According to r2SCAN+rVV10, a free-standing (111) film of 5 cation layers cut from polar orthorhombic (Pca21) HfO2 (polar axis c, at +3% biaxial strain, with 1 × (OH⁻ added on the positive face and H⁺ added on the negative face) per 48 Å² cell) (remark: not checked against measurements) has a mean bond length of O bound to 2 cations (at the polarization's positive face) of 2.02 Å, a mean Bader charge of O bound to 2 cations (at the polarization's positive face) of -1.30 e, a mean bond length of O bound to 3 cations (at the polarization's positive face) of 2.15 Å, a mean Bader charge of O bound to 3 cations (at the polarization's positive face) of -1.33 e, a mean bond length of O bound to 4 cations (at the polarization's positive face) of 2.18 Å and a mean Bader charge of O bound to 4 cations (at the polarization's positive face) of -1.34 e.